Calculations on Zr4Fe2Pd2Bi3Sb [C2] (on the lattice of Zr4Fe2Ni2Bi3Sb) with M05-2X yield a computed smallest direct gap of 3.407 eV.